First-principles data

Calculations on tetragonal Rh$_{2}$UB$_{2}$C in I4/mmm with DFT-r2SCAN yield a magnitude of m$_{s}$(U) with SOC of 1.81 μB.

With r²SCAN+U+rVV10, we obtain for Sn2WF8 in C2/m a magnitude of m$_{s}$(W) with SOC of 0.91 μB and a total m$_{s}$ (with SOC) of 1.95 μB per formula unit.

With r²SCAN+rVV10, we obtain for monoclinic NpK$_{2}$RbS$_{4}$ in P2/m a magnitude of m$_{s}$(Np) with SOC of 2.20 μB and a magnitude of m$_{s}$(S) with SOC of 0.10 μB.

With DFT-r2SCAN, we obtain for tetragonal NbTaSc$_{2}$Ge$_{2}$ in P$\bar{4}$m2 a magnitude of m$_{s}$(Sc) with SOC of 0.26 μB and a total m$_{s}$ (with SOC) of 1.15 μB per formula unit.

With DFT-r2SCAN, we obtain for orthorhombic FeGeOTe in P2$_{1}$2$_{1}$2$_{1}$ a magnitude of m$_{s}$(Fe) with SOC of 3.03 μB.

Calculations on orthorhombic NpBaO$_{3}$ in Pnma with r²SCAN+U yield a magnitude of m$_{s}$(Np) with SOC of 2.47 μB.

With DFT-r2SCAN, we obtain for tetragonal IrCo$_{3}$U$_{2}$P$_{4}$ in P$\bar{4}$m2 a magnitude of m$_{s}$(U) with SOC of 1.81 μB.

Calculations on orthorhombic GdLa$_{2}$SbO$_{7}$ in Imma with DFT-r2SCAN yield a magnitude of m$_{s}$(Gd) with SOC of 6.81 μB.